When BiBr₆Tl₃ (P4₂/m, tetragonal) is calculated with r2SCAN+rVV10 (remark: without LO-TO splitting), the top optical phonon is 168 cm⁻¹.